| formula | space group | system | method | result | experiment |
|---|---|---|---|---|---|
| C2N4O4S3 | C2/c | -1% biaxial strain in the (001) plane | r2SCAN+D3(BJ) | me* 2.87 m_e | - |
| C5H6N2S5 | P-1, No. 2 | - | GW (G0W0@r2SCAN) | calculated E_gap 2.78 eV | - |
| HfN (hafnium(III) nitride) | P-62m, No. 189 | (0001) in-plane biaxial strain of -3% | SevenNet-l3i5 (machine-learned potential) | E(ε) − E(0) 37.36 meV per atom; average in-plane stress (σxx + σyy)/2 (tensile > 0) -16.04 GPa | - |
| TiVSn2S8 | P-3m1, No. 164 | (0001) in-plane biaxial strain of -3.6% | rVV10 | lattice constant a 3.450 angstrom; lattice parameter c 23.69 angstrom; crystal density 4.031 g/cm³; mean nearest-neighbor separation 2.489 angstrom; minimum first-shell coordination distance d_min of V 2.420 angstrom; largest V–ligand distance in the first coordination shell 2.420 angstrom | - |
| MgCdPd4Ga2 | P4/mmm, No. 123 | - | HSE03 | near-Fermi-level density of states (DOS, window half-width ≈ 0.2 eV) 0.362 states/eV per atom | - |
| Hf4CoP | P4/mcc, No. 124 | - | PET-OMat-S (machine-learned potential) | cell volume per atom 18.0 Å^3/atom | - |
| Rb2SnH5F | I4mm, No. 107 | - | HSE06 | calculated Eg (direct) 3.217 eV; median photon energy hν for optical transitions 8.736 eV | - |
| SnTe (tin monotelluride) | P63/mmc, No. 194 | - | r2SCAN | crystal density 6.221 g/cm³; mean nearest-neighbor separation 3.210 angstrom; lattice constant a 4.393 angstrom; lattice parameter c 7.867 angstrom; shortest Sn–X distance (X any atom) 3.210 angstrom | SnTe (cubic, Fm-3m): density 6.5 g/cm³ (298 K) |